We ran PET-OMat-S (machine-learned potential) on monoclinic Ir$_2$PtNiSi$_4$ (Pm) (remark: without LO-TO splitting) and found that its highest zone-center phonon is 435 cm⁻¹.
When trigonal ZrSiC$_2$ (P3m1) is calculated with PET-OMat-S+D3(BJ) (machine-learned potential) (remark: without LO-TO splitting), the highest zone-center phonon is 869 cm⁻¹.
We ran MACE-MPA-0 (machine-learned potential) on rhombohedral CoAgCu$_4$ (R$\bar{3}$m) (remark: doubtful: it relaxed to a cell whose proportions differ from the given one's by over 8%; without LO-TO splitting) and found that its highest zone-center phonon is 232 cm⁻¹.
When rhombohedral Cd$_2$SeTe (R3m) (biaxially strained by +2% in the (0001) plane, cell otherwise fixed) is calculated with Stillinger-Weber (force field) (remark: without LO-TO splitting), the highest zone-center phonon is 233 cm⁻¹.